WS2, sheet, +1% biaxial strain in its plane by PET-OMat-S+D3(BJ) (machine-learned potential) (remark: without LO-TO splitting) → top optical phonon 428 cm-1
trigonal Al2GaNAs2 (P3m1) by DFT (PBE) → density 4.206 g/cm³, mean distance to the nearest neighbour 2.197 Å, lattice constant a 3.759 Å, lattice constant c 9.279 Å, mean distance from the N site to its 4 nearest neighbours 2.140 Å
GeSSe, nanosheet, same cell size and shape as SnSSe by DFT (r2SCAN) → theoretical smallest direct gap 1.024 eV
monoclinic NiFeO2 (C2/m) by DFT (PBE) → volume 10 Å³/atom